Calculated properties

According to LDA, a RbO2F2(100) slab (space group No. 12) (13.3 Å slab) has a theoretical band gap of 0.0 eV.

At the MS1 level, Ti6CoSb2 (space group No. 189) shows a density of states within about 0.4 eV of the Fermi level of 0.957 states/eV per atom.